Simulation summary

a-InGaZnO (In:Ga:Zn = 10:1:1), O atom (bonded to 2 In and 1 Ga; 3.44 Å from the defect) at an O vacancy holding two H (charge +2; as one H on metal and a hydroxyl; the missing O was bonded to 3 In; nearest metals In at 1.8 Å, In at 2.3 Å, In at 2.3 Å, In at 3.2 Å and In at 3.6 Å) / r2SCAN (remark: such values missed their lab check; a learned potential made the glass) / ¹⁷O QCC (C_Q) 6.04 MHz / EFG asymmetry parameter η 0.67
gaseous InMe(iPr), name: isopropyl(methyl)indium / PBE0-D3(BJ)//ωB97X-D3(BJ) (remark: not checked against measurements) / IP_vert 6.59 eV / adiabatic ionization potential 5.67 eV / electron affinity (vertical) 0.81 eV / EA_adiab 1.19 eV / vertical electron detachment energy of the anion 1.38 eV